{"compound": "formation of [TiF3(OH)2]⁻ from aqueous [TiF3(OH)(H2O)2] with release of H2O and H⁺", "method": "r2SCAN-D4/SMD//B3LYP-D4 with 12 explicit outer waters", "remark": "the same calculation in ωB97M-V/SMD missed its lab check; the method's mean absolute error on like measurements is 2.6 log units", "pKa at 25 °C": 3.7}
{"compound": "amorphous InGaZnO4 cooled from the melt at 270 K/ps", "system": "Ga atom (bonded to 4 O; 2.55 Å from the defect) at interstitial H (charge -1; as a hydroxyl; nearest metals Zn at 2.4 Å, Ga at 2.4 Å, Ga at 2.5 Å, In at 2.7 Å and Zn at 2.7 Å)", "method": "LAK on r2SCAN geometries", "remark": "such values missed their lab check; a learned potential made the glass; the structure isn't a minimum in HSE06; it may ionize in a larger cell; metals trap two of the electrons, and in HSE06 such forms are almost never as stable as charge +1", "quadrupole coupling C_Q of ⁷¹Ga [MHz]": 16.8}
{"compound": "NiAl", "space_group": "Pm-3m", "system": "Na migration by the vacancy mechanism, on Al's site, paired with a vacancy of Al", "method": "r²SCAN", "Bader charge of Na (in the lowest state) [e]": 0.74, "magnetic moment of Na (in the lowest state) [μB]": 0.0, "relaxation volume (in the lowest state) [Å³]": -1.1, "shortest Na-Ni distance (in the lowest state) [Å]": 2.58, "shortest Na-Al distance (in the lowest state) [Å]": 2.78}
{"compound": "uncovered (111) face of copper", "system": "Cl atom (bonded to 3 Cu of the surface) of the adsorbed product of the step MoO2Cl2 → MoO2Cl* + Cl*, at a coverage of 1.14/nm²", "method": "r2SCAN on r2SCAN+rVV10 geometries", "remark": "the product may have lower forms", "Bader charge of Cl (ground state) [e]": -0.53, "Bader charge of Cl (with the core hole, counting its charge) [e]": -0.02, "adsorbate's gain of Bader electrons with the core hole (which overstates the charge transfer)": 0.58}
{"compound": "Al-substituted rutile TiO2 (16-f.u. supercell, 2 Al_Ti, 1 oxygen vacancy)", "system": "single stress-free SQS cell, Cm", "method": "HSE06 on r2SCAN+rVV10 geometries", "remark": "not checked against measurements", "calculated band gap [eV]": 3.51}
{"compound": "amorphous hydrogenated silicon carbide (a-SiC:H) containing 42 at.% hydrogen (Si40C44H60 model)", "system": "one He atom, guest stationary in the most stable position of one cell, its centre 2.42 Å from the nearest atom of the empty glass, nearest guest–host pair He–H at 2.44 Å", "method": "r2SCAN+rVV10", "remark": "the glass is a bond-switching model", "harmonic wavenumber of the guest with the glass held still (highest mode) [cm-1]": 200, "harmonic wavenumber of the guest with the glass held still (2nd highest mode) [cm-1]": 130, "harmonic wavenumber of the guest with the glass held still (3rd highest mode) [cm-1]": 100}
{"compound": "amorphous Si3N4 with 4.3 NH2 and 4.3 NH per nm², carrying the product of Mo(C6H6)2 → Mo(C6H6)* + C6H6", "system": "H2 adsorbed, 1.16 nm² cell, gas at 10 Pa", "method": "transition-state theory on ωB97M-V//r2SCAN+rVV10", "remark": "not checked against measurements; includes a rearrangement of the surface; one patch of a glass that a learned potential made; the adsorbed molecule has a nearly broken bond; the precursor's own reaction is doubtful; the slab has a lower form", "log10 of the equilibrium fractional coverage by the intact molecule, ignoring reactions (250 °C)": -9.0}
{"compound": "lone Mo ad-atom on Ag(110)", "method": "transition-state theory on PBEsol with r2SCAN+rVV10's prefactor", "remark": "the same calculation in r2SCAN+rVV10 missed its lab check on barriers; the adatom is metastable, as it's lower once it enters or rearranges the surface; the prefactor is assumed, and may be tenfold off", "rate per path of hopping in the easiest direction (25 °C) [s⁻¹]": 2e+09, "rate per path of hopping in the easiest direction (100 °C) [s⁻¹]": 8.7e+09, "rate per path of hopping in the easiest direction (250 °C) [s⁻¹]": 4.7e+10, "rate per path of hopping in the easiest direction (400 °C) [s⁻¹]": 1.2e+11}
{"compound": "ZrO2:Ce (Pca2₁, Ce on 12.5% of cation sites)", "system": "(001) film with εxx = εyy = -2% in the film plane, one quasirandom Zr28Ce4O64 supercell, monodomain, index 1 for the long axis, index 3 for the polarization direction relative to fluorite", "method": "r2SCAN+rVV10", "clamped-ion piezoelectric constant e33 [C/m²]": 0.69, "internal-strain part of the piezoelectric constant e33 [C/m²]": -1.77, "clamped-ion elastic constant C33 [GPa]": 432}
{"compound": "amorphous Ga2O3", "system": "O atom (bonded to 3 Ga at 1.84 to 1.94 Å) (the lower in coupling of 2 such), defect-free, quenched sample 4", "method": "r2SCAN with semicore states", "remark": "such values missed their lab check; a learned potential made the glass", "quadrupole coupling C_Q of ¹⁷O [MHz]": 5.70}
{"compound": "gas-phase dissociation Si(OMe)2(OEt)⁺ → Si(OMe)(OEt)⁺ + OCH3", "method": "ωB97M-V//ωB97X-D3(BJ)", "remark": "not checked against measurements", "dissociation energy at 0 K [eV]": 5.23}
{"compound": "SiClF adsorbed on Si-terminated MnP-type RhSi(011) (axes b < a < c)", "method": "RPBE//rev-vdW-DF2", "remark": "the same calculation in rev-vdW-DF2 missed its lab check", "formation energy (against HF(g), SiH4(g), HCl(g) and H2(g)) [eV]": -2.40}